Task: estimate the r2SCAN meta-GGA result for tetragonal Mn2Pd7I(001) surface [I4/mmm, No. 139].
Answer: work function Φ 4.57 eV

Q: What does r2SCAN meta-GGA give for rhombohedral Ta6WFe6(11-20) surface [R-3m, No. 166]?
A: The work function Φ is 4.31 eV.

Q: What does r2SCAN+rVV10 give for the (311) surface of Fe2VGa [Fm-3m]?
A: The work function Φ is 4.16 eV.

Task: estimate the r2SCAN+rVV10 result for rhombohedral Tl2NbSe2(0001) surface [R3m, No. 160].
Answer: work function Φ 3.54 eV

Q: What does DFT (PBEsol) give for tetragonal BiCu2O4(110) surface [I41/a, No. 88]?
A: The work function Φ is 5.08 eV.

Q: What does r2SCAN meta-GGA give for trigonal Ru8Cu(0001) surface [P-3m1, No. 164]?
A: The work function Φ is 4.55 eV.

Q: What does r2SCAN meta-GGA give for L12 MnPt3(111) surface [Pm-3m, No. 221]?
A: The work function Φ is 5.13 eV.

Task: estimate the r2SCAN meta-GGA result for the (10-11) surface of Sc2ZrRe3Os2 [R-3m].
Answer: work function Φ 3.80 eV

Q: What does r2SCAN meta-GGA give for orthorhombic Zr3Ni(120) surface [Pnma, No. 62] (spin polarisation off)?
A: The work function Φ is 3.50 eV.

Q: What does r2SCAN meta-GGA give for trigonal VIr2Pt6(0001) surface [P-31m, No. 162]?
A: The work function Φ is 5.29 eV.

Q: What does r2SCAN meta-GGA give for the (03-1) surface of Y4Pt9Al24 [P-1]?
A: The work function Φ is 4.41 eV.

Q: What does r2SCAN+rVV10 give for the (301) surface of Ni3B [Pnma] (no spin)?
A: The work function Φ is 5.08 eV.

Q: What does r2SCAN meta-GGA give for trigonal V2W(01-11) surface [P-3m1, No. 164]?
A: The work function Φ is 4.92 eV.

Q: What does r2SCAN meta-GGA give for the (131) surface plane of orthorhombic tungsten silicide (WSi2) [Cccm, No. 66]?
A: The work function Φ is 4.48 eV.
As measured, WSi2 (I4/mmm) has a work function of 4.62 eV.

Q: What does r2SCAN+rVV10 give for the (010) surface of OsIr2 [Cmcm]?
A: The work function Φ is 5.49 eV.

Task: estimate the r2SCAN meta-GGA result for tetragonal RaRh2P4(321) surface [I4/mmm, No. 139].
Answer: work function Φ 3.70 eV